DFT results

formula	symmetry	system	functional	remark	result
Cd3SSeTe	Imm2	-1% biaxial strain in the (001) plane	PET-OMAD-S (machine-learned potential)	-	strain energy Es 0.799 meV atom⁻¹; average in-plane stress (tensile positive) -0.439 GPa
rutile germanium dioxide	P42/mnm	+1.2% biaxial strain in the (001) plane	PET-OMAD-S (machine-learned potential)	-	strain energy Es 2.908 meV atom⁻¹; average in-plane stress (tensile positive) 4.002 GPa
rock-salt tantalum carbide	-	-1.5% uniaxial strain along [111]	LAK	doubtful: it includes the strain energy of another functional's geometry	strain energy Es 8.674 meV atom⁻¹
Cu6SnSb	Pmm2	+1.5% uniaxial strain along [001]	PBE+D3	doubtful	strain energy Es 0.751 meV atom⁻¹
Sn3Sb2	Pn-3m	+2% biaxial strain in the (001) plane, other dimensions held	GGA-PBE	-	strain energy Es 6.146 meV atom⁻¹; average in-plane stress (tensile positive) 1.259 GPa
MgI2	R-3m	-2.4% biaxial strain in the (0001) plane	PBE+D4	-	strain energy Es 7.796 meV atom⁻¹; average in-plane stress (tensile positive) -1.606 GPa
NaI	Fm-3m	+1% biaxial strain in the (111) plane	PET-OMAD-S+D3(BJ) (machine-learned potential)	-	strain energy Es 0.504 meV atom⁻¹; average in-plane stress (tensile positive) 0.269 GPa
CrFeGa2	P4/mmm	+2.4% uniaxial strain along [110], other dimensions held	MACE-MPA-0 (machine-learned potential)	-	strain energy Es 4.221 meV atom⁻¹; uniaxial stress σ (positive in tension) 4.015 GPa
Sc5In2N7	C2/m	+1.6% biaxial strain in the (010) plane	GGA-PBEsol	-	strain energy Es 7.753 meV atom⁻¹; average in-plane stress (tensile positive) 6.775 GPa
ScGaN2	R-3m	+1% biaxial strain in the (0001) plane	LDA	-	strain energy Es 3.345 meV atom⁻¹; average in-plane stress (tensile positive) 5.200 GPa
In6Se5S	-	atomically thin sheet, +2.4% biaxial strain in its plane	LDA	-	strain energy Es 8.848 meV atom⁻¹; mean normal membrane stress (tension positive) 1.645 N/m
Nb6Zn7	R-3m	-4.5% biaxial strain in the (0001) plane, other dimensions held	SevenNet-0 (machine-learned potential)	-	strain energy Es 71.82 meV atom⁻¹; average in-plane stress (tensile positive) -18.27 GPa
ZrW2	Fd-3m	-3.6% biaxial strain in the (001) plane, other dimensions held	MACE-MPA-0 (machine-learned potential)	-	strain energy Es 86.50 meV atom⁻¹; average in-plane stress (tensile positive) -22.86 GPa
Sn4S5Se3	Cm	-3% biaxial strain in the (001) plane, other dimensions held	PET-MAD-S 1.6 (machine-learned potential)	-	strain energy Es 16.43 meV atom⁻¹; average in-plane stress (tensile positive) -3.811 GPa
Al2NP	P3m1	-2% biaxial strain in the (0001) plane	r²SCAN	-	strain energy Es 10.19 meV atom⁻¹; average in-plane stress (tensile positive) -5.551 GPa
CsYCdSe3	Cmcm	+2% biaxial strain in the (010) plane	AM05	-	strain energy Es 5.332 meV atom⁻¹; average in-plane stress (tensile positive) 1.341 GPa